{"formula": "Tc₂RbCsF₁₂", "sg": "R3̄m, rhombohedral", "xc": "r2SCAN", "volume [Å³ per atom]": 17.0}
{"formula": "Al₄PAsSb₂", "sg": "P3m1, trigonal", "case": "point defect In_Al (next to 1 As and 3 Sb), site fraction 1/36", "xc": "HSE06", "theoretical widest gap near the Fermi level [eV]": 0.995, "theoretical gap between filled and empty levels [eV]": 0.995}
{"formula": "ZrHfSe₃Te", "sg": "C2/m, monoclinic", "case": "point defect Hf_Zr× (next to 6 Se), 36-atom cell, chemical potentials of the pure elements", "xc": "rMS-RPBEl", "remark": "doubtful: it includes the strain energy of another functional's geometry", "defect formation energy [eV]": 0.12}
{"formula": "AgCuZn2", "sg": "R-3m", "xc": "vdW-DF-C09", "theoretical band gap [eV]": 0.00}
{"formula": "Hg₃Cd₃S₅Te", "sg": "P3m1, trigonal", "case": "point defect V_Hg× (site 3 of 3), 36 atoms/cell", "xc": "r2SCAN", "mean outward shift of the defect site's first shell of neighbours [Å]": -0.117, "largest shift of a host atom [Å]": 0.203}
{"formula": "MoAl5", "sg": "R-3c", "case": "Cd substituting for Mo, 1 in 8", "xc": "PBEsol", "density of states within about 0.4 eV of the Fermi level [states/eV per atom]": 0.333}
{"formula": "Y₃AsS₂", "sg": "Immm, orthorhombic", "xc": "r2SCAN", "lattice constant a [Å]": 3.990, "lattice constant b [Å]": 5.633, "lattice constant c [Å]": 11.92}
{"formula": "AlGaP₂", "sg": "P2/m, monoclinic", "case": "point defect P_Ga×, 48-atom cell, chemical potentials of the pure elements", "xc": "PBEsol", "remark": "doubtful", "defect formation energy [eV]": 1.88}
{"formula": "CsSnSe3", "sg": "P-1", "case": "(100) surface, 11.8 Å film", "xc": "HSE06", "theoretical band gap [eV]": 2.24}
{"formula": "GaAuSr₄", "sg": "P4/mmm, tetragonal", "case": "(110) surface, 5.4 Å thick", "xc": "r2SCAN", "work function [eV]": 2.51}
{"formula": "CuNi₂Co", "sg": "R3̄m, rhombohedral", "case": "(112̄0) surface, 4.9 Å thick", "xc": "BEEF-vdW", "remark": "doubtful: it includes the strain energy of another functional's geometry", "surface energy [J/m²]": 2.10}
{"formula": "AgC₂N₂H₄S", "sg": "P1̄, triclinic", "xc": "HSE06", "theoretical widest gap near the Fermi level [eV]": 4.146, "theoretical gap between filled and empty levels [eV]": 4.146}